{"formula": "BaZnMnSe3", "sg": "Cmcm", "case": "at 300 K", "xc": "r2SCAN+rVV10", "cubic-to-harmonic force ratio in percent at classical thermal displacements": 23, "percentage of the inverse lifetime of heat-carrying phonons due to four-phonon collisions": 14, "percentage of lattice thermal conductivity from wave-like tunnelling": 16}
{"formula": "monostrontium ruthenate", "sg": "C2/m, monoclinic", "case": "temp. 600 K", "xc": "r²SCAN", "cubic-to-harmonic force ratio in percent at classical thermal displacements": 20, "percentage of the inverse lifetime of heat-carrying phonons due to four-phonon collisions": 9, "percentage of lattice thermal conductivity from wave-like tunnelling": 7}
{"formula": "Ba2Zn2Ga2Cr7Sn2O22", "sg": "P-3m1, trigonal", "case": "temp. 600 K", "xc": "r2SCAN+U", "cubic-to-harmonic force ratio in percent at classical thermal displacements": 22, "percentage of the inverse lifetime of heat-carrying phonons due to four-phonon collisions": 11, "percentage of lattice thermal conductivity from wave-like tunnelling": 19}
{"formula": "Mg2Ge3O8", "sg": "C2/m, monoclinic", "case": "temp. 600 K", "xc": "r²SCAN", "cubic-to-harmonic force ratio in percent at classical thermal displacements": 18, "percentage of the inverse lifetime of heat-carrying phonons due to four-phonon collisions": 6, "percentage of lattice thermal conductivity from wave-like tunnelling": 9}
{"formula": "Ho2NiB4O10", "sg": "P2_1/c, monoclinic", "case": "temp. 300 K", "xc": "r2SCAN+U", "cubic-to-harmonic force ratio in percent at classical thermal displacements": 11, "percentage of the inverse lifetime of heat-carrying phonons due to four-phonon collisions": 4, "percentage of lattice thermal conductivity from wave-like tunnelling": 5}
{"formula": "NiTeO4", "sg": "Imma, orthorhombic", "case": "temp. 300 K", "xc": "r2SCAN+U", "cubic-to-harmonic force ratio in percent at classical thermal displacements": 14, "percentage of the inverse lifetime of heat-carrying phonons due to four-phonon collisions": 3, "percentage of lattice thermal conductivity from wave-like tunnelling": 2}
{"formula": "TiAuIn", "sg": "F-43m", "case": "at 600 K", "xc": "r²SCAN", "cubic-to-harmonic force ratio in percent at classical thermal displacements": 24, "percentage of the inverse lifetime of heat-carrying phonons due to four-phonon collisions": 12, "percentage of lattice thermal conductivity from wave-like tunnelling": 1}
{"formula": "MgCrF4", "sg": "C2/c, monoclinic", "case": "temp. 300 K", "xc": "r2SCAN+U", "cubic-to-harmonic force ratio in percent at classical thermal displacements": 20, "percentage of the inverse lifetime of heat-carrying phonons due to four-phonon collisions": 16, "percentage of lattice thermal conductivity from wave-like tunnelling": 11}
{"formula": "zirconium pyroarsenate", "sg": "C2/c, monoclinic", "case": "temp. 600 K", "xc": "r²SCAN", "cubic-to-harmonic force ratio in percent at classical thermal displacements": 21, "percentage of the inverse lifetime of heat-carrying phonons due to four-phonon collisions": 25, "percentage of lattice thermal conductivity from wave-like tunnelling": 24}
{"formula": "Ga3O3(PO4)", "sg": "R3m", "case": "at 300 K", "xc": "r²SCAN", "cubic-to-harmonic force ratio in percent at classical thermal displacements": 14, "percentage of the inverse lifetime of heat-carrying phonons due to four-phonon collisions": 26, "percentage of lattice thermal conductivity from wave-like tunnelling": 5}
{"formula": "SrLa2Te4", "sg": "I-42d, tetragonal", "case": "temp. 300 K", "xc": "r2SCAN+rVV10", "cubic-to-harmonic force ratio in percent at classical thermal displacements": 17, "percentage of the inverse lifetime of heat-carrying phonons due to four-phonon collisions": 8, "percentage of lattice thermal conductivity from wave-like tunnelling": 14}
{"formula": "kagome Fe3Sn2", "case": "temp. 600 K", "xc": "r²SCAN", "cubic-to-harmonic force ratio in percent at classical thermal displacements": 26, "percentage of the inverse lifetime of heat-carrying phonons due to four-phonon collisions": 13, "percentage of lattice thermal conductivity from wave-like tunnelling": 31}